DFT results

| Formula | Symmetry | Case | Method | Remark | DOS near E<sub>F</sub> (about ±0.4 eV) [states/eV per atom] |
|---|---|---|---|---|---|
| CsCl-type ruthenium monosilicide | - | point defect Na<sub>Si</sub>, 1 in 16 | r2SCAN | doubtful | 0.206 |
| strontium magnesium iridium germanide (Sr<sub>2</sub>MgIr<sub>4</sub>Ge<sub>3</sub>) | P-4m2, tetragonal | point defect C<sub>i</sub> (q = 0), 30-atom cell | r2SCAN | - | 0.370 |